HSE06 predicts that an unbroken Ge-Si bond near the SiO2-on-Ge(001) interface (0.2 Å into the amorphous SiO2 from interface 2, at a site bonded to 2 Ge + 1 O + 1 Si) (remark: one site in one model; the defect moves or rebonds away from this site) has a net magnetic moment (spin only) in charge state +2 of 0.00 μB and a shortest distance across the site, Ge-Si (charge state +2) of 4.30 Å.

PBEsol (partly with r2SCAN force constants) + T-matrix and Boltzmann transport gives V_Te in ZnTe (F-43m, cubic) (charge +2, no free-carrier scattering, 1e20 defects/cm³) (remark: the same calculation in r2SCAN missed its lab check on dopants that give free carriers; the defect's scattering is probably a little low; a lower structure may have been missed; this charge state may not be the stable one) a mean phonon-defect scattering rate τ⁻¹ at a frequency of 0.5 THz of 1.3 ns⁻¹, a mean phonon-defect scattering rate τ⁻¹ at a frequency of 1 THz of 40 ns⁻¹, a mean phonon-defect scattering rate τ⁻¹ at a frequency of 1.5 THz of 95 ns⁻¹ and a mean phonon-defect scattering rate τ⁻¹ at a frequency of 2 THz of 100 ns⁻¹.

r2SCAN ΔSCF on r2SCAN+rVV10 geometries predicts that a surface F atom (bonded to Si, and to Ta of the adsorbate; 0.2 Å above the adsorbate-free surface's top heavy atom) beside intact adsorbed Ta(NMe2)5 on F-terminated Si(100)-(2×1) (one F per dimer atom) (coverage 0.85 per nm²) (remark: its lab check passed, but had no case like this; at best metastable, as a reacted form is lower) has a binding energy Eb of the fluorine 1s level with respect to the vacuum level of the surface without adsorbates (calibrated to one measured line) of 690.70 eV.

r²SCAN gives P on the Al site (P(Al)) in wurtzite AlN (P63mc, hexagonal) (charge 0, C3v symmetry, atom: the defect's P, with 3 N as neighbours) an Einstein wavenumber ν̃_E in the stiffest direction with the remaining atoms held fixed of 477 cm^-1, a single-atom vibrational frequency along the axis of intermediate stiffness with all other atoms frozen of 407 cm^-1 and a ν̃_E (softest axis, all other atoms fixed) of 405 cm^-1.

HSE06 on r2SCAN+rVV10 geometries gives a free-standing (101) film of 8 cation layers cut from polar orthorhombic (Pca21) HfO2 (polar axis c, with 1 H2O taken up on each face and 1 × (H⁺ taken off on the positive face and H⁺ added on the negative face) per 36 Å² cell) (remark: not checked against measurements; the bare film is only metastable) a ΔE per cell for H2O uptake by the bare film (ΔE < 0 is favorable) of -4.751 eV.

LAK on r2SCAN geometries predicts that an In atom (bonded to 5 O; 3.82 Å from the defect) at an O vacancy with one H 3.7 Å away (charge -1; as H on metal; the missing O was bonded to 2 In and 2 Zn; the metals nearest to the vacant site are Zn at 1.8 Å, In at 2.0 Å, Zn at 2.3 Å, In at 2.7 Å and In at 3.4 Å) in amorphous In-Ga-Zn-O (In:Ga:Zn = 5:1:6) (remark: such values missed their lab check, which had only other elements; a learned potential made the glass; it may ionize in a larger cell; metals trap two of the electrons, and in HSE06 such forms are almost never as stable as charge +1) has a ¹¹⁵In NQCC (C_Q) of 206 MHz.

HSE06 on r2SCAN geometries gives an In atom (bonded to 4 O; to 5 O without the defect; 2.73 Å from the defect) at an O vacancy holding one H (charge +1; as H on metal; the missing O was bonded to 2 In and 1 Ga; nearest metals Ga at 1.9 Å, In at 2.7 Å, Ga at 3.0 Å, Ga at 3.2 Å and In at 3.2 Å) in amorphous InGaO_x (In/Ga = 1/2) (remark: such values missed their lab check, which had only other elements; a learned potential made the glass; the sign means little, as η is near 1) a ¹¹⁵In NQCC (C_Q) of 300 MHz.

r2SCAN+rVV10 gives Hf0.5Zr0.5O2 (polar orthorhombic Pca2₁) doped with Ba on 6.25% of the cation sublattice and charge-balanced by vacancies on 3.12% of O sites ((001) film at 0% biaxial strain, one quasi-random Hf15Zr15Ba2O62 cell) (remark: not checked against measurements) a theoretical bandgap energy (counting any defect levels) of 4.25 eV.